Computed values

Q: What does PBE give for monoclinic In2Al2BP5 (Cm) (remark: doubtful: the cell and its end members may not have kept one structure)?
A: The enthalpy of mixing ΔH_mix from the Cm end members In4BP5 and Al4BP5 is 8.098 meV/atom.